crystal & space group & case & method & remark & result \\
\hline
monoclinic scandium sesquioxide (Sc₂O₃) & C2/m & (100) slab, 16.9 Å film & GGA-PBEsol & - & ⟨d_NN⟩ 2.031 Å; slab thickness between the outermost nuclei 15.52 Å; shortest nearest-neighbor distance 1.985 Å \\
L12 Fe₃Ni & - & - & GGA-PBE & doubtful: it includes the strain energy of another functional's geometry & E_f 0.10 eV/atom \\
monoclinic PdTa₂S₄Se₂ & Cm & - & PBE+D3(BJ) & - & mean bond length at the Se site for 3-fold coordination 2.612 Å \\
rhombohedral ordered AlP₀.₇₅As₀.₂₅ & R3m & - & HSE03 & - & theoretical maximum gap around the Fermi energy 1.825 eV; theoretical HOMO-LUMO gap 1.825 eV \\
(112̄0)-oriented rhombohedral Si₂CGe surface & R3m & 5.1 Å film & r²SCAN & doubtful: it includes the strain energy of another functional's geometry & γ_surf 0.81 J m⁻² \\
In2GaP3 & P3m1 & Mg substituting for In (site 2 of 2), 1 in 8 & PET-OMat-S (machine-learned potential) & - & substitution energy -0.05 eV \\
InGa2N3 & P63mc & Sn substituting for Ga (site 2 of 2), 1 in 12 & r²SCAN & - & substitution energy 2.20 eV \\
SnSSe & I41md & neutral Se interstitial, 24-atom cell, from the pure elements & r2SCAN+D3(BJ) & doubtful: it includes the strain energy of another functional's geometry & formation energy 1.56 eV \\